Simulation summary

DFT (PBEsol) run on AuBSe2 (I-42d) finished: median ħω of optical transitions = 3.501 eV
revTPSS run on monoclinic Mg8Si3GeO16 (Pm, no. 6) finished: median ħω of optical transitions = 11.94 eV
SCAN+rVV10 run on BaBiSe2F (P4/nmm) finished: median ħω of optical transitions = 1.741 eV
HSE06+BSE run on tetragonal Bi3O4At (P4/mmm, no. 123) finished: median ħω of optical transitions = 4.627 eV
HSE06+BSE run on cubic CaTiPb2O6 (F-43m, no. 216) finished: median ħω of optical transitions = 6.020 eV
HSE06 hybrid DFT run on tetragonal BaAlInPo4 (P422, no. 89) finished: median ħω of optical transitions = 4.146 eV
r2SCAN+rVV10 run on orthorhombic InB3N2P2 (Pmm2, no. 25), +3% biaxial strain in the (010) plane finished: median ħω of optical transitions = 2.277 eV, ΔE vs. the undeformed cell = 42.38 meV/atom, direction-averaged in-plane stress σip (positive for tension) = 15.18 GPa
LAK run on rhombohedral LiCa2AgCl6 (R3, no. 146), at 1 GPa finished: median ħω of optical transitions = 10.00 eV
r2SCAN meta-GGA run on RhGeS (P21/c), on the lattice of RhSnS finished: median ħω of optical transitions = 1.797 eV
r2SCAN meta-GGA run on tetragonal Ba3In2O6 (I4/mmm, no. 139), -1.6% biaxial strain in the (001) plane finished: median ħω of optical transitions = 8.351 eV, ΔE vs. the undeformed cell = 6.558 meV/atom, direction-averaged in-plane stress σip (positive for tension) = -3.633 GPa
rev-vdW-DF2 run on HI3 (P21/m) finished: median ħω of optical transitions = 2.654 eV
r2SCAN+D3(BJ) run on SbNO2F6 (Cmmm), at 2 GPa finished: median ħω of optical transitions = 11.79 eV
HLE17 run on orthorhombic Cu2ZnGeS4 (Ama2, no. 40), -3% biaxial strain in the (001) plane (remark: doubtful: the result may owe much to the strain of another method's geometry) finished: median ħω of optical transitions = 5.767 eV
mTASK run on tetragonal CsAgCdSe2 (I-4m2, no. 119), on the lattice of CsAgCdTe2 finished: median ħω of optical transitions = 7.061 eV
r2SCAN+rVV10 run on monoclinic Sb2STe2 (P2/m, no. 10), +2% uniaxial strain along [010] finished: median ħω of optical transitions = 1.810 eV, ΔE vs. the undeformed cell = 2.214 meV/atom, uniaxial stress (tension positive) = 1.178 GPa
DFT (PBEsol) run on orthorhombic In4GaB2P7 (Imm2, no. 44), +2% biaxial strain in the (010) plane finished: median ħω of optical transitions = 3.792 eV, ΔE vs. the undeformed cell = 7.072 meV/atom, direction-averaged in-plane stress σip (positive for tension) = 2.856 GPa